Calculated properties

Crystal & System & Functional & Remark & Result \\
\hline
pristine Cu(111) & tris(acetylacetonato)ruthenium adsorbed, 1.48 nm² supercell & transition-state theory on optB88-vdW//r²SCAN+rVV10 & not checked against measurements; a lower, reacted state exists & log10(k_des/s⁻¹) for molecular desorption at 150 °C 12.1 \\
Si(100)-(2×1):Cl with one Cl per dimer atom & Si3H8 adsorbed, 1.18 nm² supercell & transition-state theory on ωB97M-V//r²SCAN+rVV10 & not checked against measurements & log10(k_des/s⁻¹) for molecular desorption at 150 °C 12.9 \\
(0001)-oriented Ru with a (2×2) superstructure of hcp-bound O (one O per four surface Ru atoms) & bis(ethylcyclopentadienyl)ruthenium adsorbed on a full inhibitor layer of aniline (bound by aniline → C6H6N* + ½ H2; 4.0 per nm²), 1.76 nm² supercell & transition-state theory on rev-vdW-DF2//r²SCAN+rVV10 & not checked against measurements; with estimated vibrations & log10(k_des/s⁻¹) for molecular desorption at 150 °C 12.4 \\
amorphous Si3N4 with 4.3 NH2 and 4.3 NH per nm² & tetrakis(dimethylamido)hafnium adsorbed on a full inhibitor layer of benzoic acid (bound by PhCOOH + NH2* → C7H5O2* + NH3; 4.3 per nm²), less one molecule per cell,, 1.16 nm² cell & transition-state theory on optB88-vdW//r²SCAN+rVV10 & not checked against measurements; one patch of a glass that a learned potential made; the slab has a lower form; with estimated vibrations & log10(k_des/s⁻¹) for molecular desorption at 150 °C 8.4; log10(k_des/s⁻¹) for molecular desorption at 250 °C 10.5; log10(k_des/s⁻¹) for molecular desorption at 350 °C 11.9 \\
W(110) surface covered by half a monolayer of oxygen on triply coordinated sites in a (2×1) pattern & tetrakis(dimethylamido)hafnium adsorbed on a full inhibitor layer of aniline (bound by aniline → C6H6N* + ½ H2; 3.5 per nm²), 1.70 nm² supercell & transition-state theory on r²SCAN+rVV10 & not checked against measurements; with estimated vibrations & log10(k_des/s⁻¹) for molecular desorption at 150 °C 12.5 \\
chlorinated monoclinic HfO2(-111), with 2.3 terminal Cl and 6.9 bridging Cl per nm² & MoO2Cl2 adsorbed, 1.31 nm² cell & transition-state theory on ωB97M-V//r²SCAN+rVV10 & not checked against measurements; includes the strain of a crowded layer & log10(k_des/s⁻¹) for molecular desorption at 150 °C 11.6; log10(k_des/s⁻¹) for molecular desorption at 250 °C 12.6 \\
alpha-cristobalite SiO2(101) with 4.9 surface NH2 sites/nm² & tricarbonyl(trimethylenemethane)ruthenium adsorbed, 1.63 nm² supercell & transition-state theory on rev-vdW-DF2//r²SCAN+rVV10 & not checked against measurements; the slab has a lower form; the surface is metastable, as it has a lower form & log10(k_des/s⁻¹) for molecular desorption at 150 °C 12.7 \\
distorted cubic TaN(100), bare & pentakis(dimethylamido)tantalum adsorbed on a full inhibitor layer of aniline (bound by aniline → C6H6N* + ½ H2; 3.9 per nm²), 1.54 nm² supercell & transition-state theory on optB88-vdW//r²SCAN+rVV10 & not checked against measurements; its electronic state is in doubt; the ideal slab's distortion is peculiar to this cell; with estimated vibrations & log10(k_des/s⁻¹) for molecular desorption at 150 °C 10.1; log10(k_des/s⁻¹) for molecular desorption at 250 °C 11.9 \\
amorphous Al2O3 with 7.2 OH per nm², carrying the product of O-H* + RuCpEt(CO)2 → O-RuEt(CO)2* + CpH & H2 adsorbed, 1.11 nm² supercell & transition-state theory on rev-vdW-DF2//r²SCAN+rVV10 & not checked against measurements; one patch of a glass that a learned potential made; the precursor's own reaction is doubtful; the slab has a lower form & log10(k_des/s⁻¹) for molecular desorption at 150 °C 12.8; log10(k_des/s⁻¹) for molecular desorption at 250 °C 12.7; log10(k_des/s⁻¹) for molecular desorption at 350 °C 12.7; log10(k_des/s⁻¹) for molecular desorption at 450 °C 12.6 \\
OH-terminated disordered RuO2 layer on Ru(0001) at 3.8 OH/nm², modelling native ruthenium oxide & H2 adsorbed on a full inhibitor layer of bis(dimethylamino)dimethylsilane (bound by SiMe2(NMe2)2 + H* → SiC4H12N* + C2H7N; 1.9 per nm²), 1.57 nm² supercell & transition-state theory on optB88-vdW//r²SCAN+rVV10 & r2SCAN+rVV10 missed its lab check on layers' densities and losses; its electronic state is in doubt; one patch of a glass that a learned potential made; the reference surface relaxed to a lower form & log10(k_des/s⁻¹) for molecular desorption at 350 °C 13.1; log10(k_des/s⁻¹) for molecular desorption at 450 °C 13.0 \\
bare TiN(100) & diethylzinc adsorbed on a full inhibitor layer of butanethiol (bound by BuSH → C4H9S* + ½ H2; 5.6 per nm²), less one molecule per cell,, 1.78 nm² cell & transition-state theory on optB88-vdW//r²SCAN+rVV10 & not checked against measurements; the reference layer relaxed to a lower form; with estimated vibrations & log10(k_des/s⁻¹) for molecular desorption at 150 °C 10.7; log10(k_des/s⁻¹) for molecular desorption at 250 °C 11.9; log10(k_des/s⁻¹) for molecular desorption at 350 °C 12.7 \\
pristine Mo(110) & Mo(CO)6 adsorbed on a full inhibitor layer of 2,2,6,6-tetramethyl-3,5-heptanedione (enol) (bound by Hthd → C11H19O2* + ½ H2; 1.3 per nm²), 1.54 nm² supercell & transition-state theory on optB88-vdW//r²SCAN+rVV10 & not checked against measurements; it binds more strongly between the inhibitors; with estimated vibrations & log10(k_des/s⁻¹) for molecular desorption at 150 °C 12.3 \\